First-principles data

Compound & Space group & Method & Remark & Result \\
\hline
full-Heusler AlRu$_{2}$Ta & - & BLYP & - & atomic volume 15.4 Å3/atom \\
ordered Al$_{0.5}$In$_{0.5}$GaO$_{3}$ & Cm, #8 & HSE06+D3(BJ) & doubtful & orientationally averaged effective hole mass (harmonic average) 1.447 m_e \\